tetragonal Sn₈Ni₄PtPd₃ in I4mm, tetragonal by DFT (PBEsol) (remark: doubtful: the cell and its end members may not have kept one structure) => energy of mixing from PdNiSn2 and PtNiSn2 in the P4mm structure -0.292 meV/atom